Task: estimate the revPBE result for K2RuCl3Br3 (space group R3m, #160).
Answer: mean density of states in a window of roughly ±0.2 eV centred on EF 0.648 states/eV per atom, electron spin polarization in an energy window around EF -99.99 % and maximum local spin moment 1.440 μ_B

Q: What does rigid-ion Morse (force field) give for ordered Ge0.5Si0.5O2 (space group I-4, #82) (+1.5% biaxial strain in the (110) plane, other dimensions held) (remark: doubtful)?
A: The ⟨σ∥⟩ (tension positive) is 3.695 GPa.

Task: estimate the PET-MAD-S 1.6+D3(BJ) (machine-learned potential) result for HfO2 (space group Pca21) (+0.8% uniaxial strain along [010]).
Answer: ΔE vs. the undeformed cell 0.751 meV/atom and axial stress under uniaxial loading (tensile positive) 2.766 GPa

Q: What does PET-OMat-S (machine-learned potential) give for AcN (actinium mononitride) (space group P63mc, #186) (+1.5% biaxial strain in the (0001) plane)?
A: The ΔE vs. the undeformed cell is 2.590 meV/atom and the ⟨σ∥⟩ (tension positive) is 1.112 GPa.

Measurements on unstrained InGaO3 (β-Ga2O3 type, C2/m) find a band gap of 3.3 eV (approximate).
Task: estimate the PBE0@PBE result for InGaO3 (space group P63/mmc) (+1.6% biaxial strain in the (0001) plane).
Answer: calculated energy gap 3.39 eV

Task: estimate the GGA-PBEsol result for Cd2ZnSe3 (space group P3m1, #156).
Answer: lattice parameter a 4.186 Å, c-axis lattice parameter 20.75 Å, density 5.558 g/cc and mean NN distance 2.539 Å

Task: estimate the GGA-PBEsol result for rutile tin(IV) oxide (-2% uniaxial strain along [100]).
Answer: hole effective mass (harmonic mean over directions) 1.685 m0, ΔE vs. the undeformed cell 1.781 meV/atom and axial stress under uniaxial loading (tensile positive) -2.024 GPa

Task: estimate the r2SCAN+rVV10 result for Ba2LaAu3O6 (space group P4/mmm, #123) (remark: doubtful).
Answer: mean density of states in a window of roughly ±0.4 eV centred on EF 0.089 states/eV per atom

Task: estimate the GGA-PBE result for ZrAg2 (space group I4/mmm, #139).
Answer: mean density of states in a window of roughly ±0.2 eV centred on EF 0.563 states/eV per atom and average vF 2.257 10⁵ m/s

Q: What does GGA-PBE give for Heusler FeCo2In (+1.5% biaxial strain in the (001) plane)?
A: The average vF is 4.827 10⁵ m/s, the maximum local spin moment is 2.825 μ_B, the ΔE vs. the undeformed cell is 2.969 meV/atom and the ⟨σ∥⟩ (tension positive) is 2.427 GPa.

Q: What does WC give for Li2LaBiS4 (space group C2/m) (on the lattice of Li2YBiS4)?
A: The calculated energy gap is 1.78 eV.

As measured, Sb2S3 (Pnma) has a smallest direct gap of 1.72 eV (single crystal, optical absorption).
Task: estimate the PBE0@PBE result for Sb2S3 (diantimony trisulfide) (space group C2/m, #12).
Answer: calculated smallest valence-to-conduction band gap at the same k-point 2.191 eV

Q: What does PET-OMat-S (machine-learned potential) give for ordered Si1.5Ge0.5C (space group Pm, #6)?
A: The incompressibility is 138 GPa.

Q: What does CHGNet 0.3.0 (machine-learned potential) give for ordered Sn0.5Ge0.5O2 (space group Cmmm, #65) (-1% biaxial strain in the (001) plane)?
A: The ΔE vs. the undeformed cell is 1.906 meV/atom and the ⟨σ∥⟩ (tension positive) is -2.782 GPa.

Q: What does GGA-PBEsol give for CsLaS2 (space group R-3m) (+3% biaxial strain in the (0001) plane)?
A: The strain perpendicular to the (0001) plane is -2.218 %.

Task: estimate the GGA-PBEsol result for B6N5P (space group Cm, #8).
Answer: volume 6.8 Å³/atom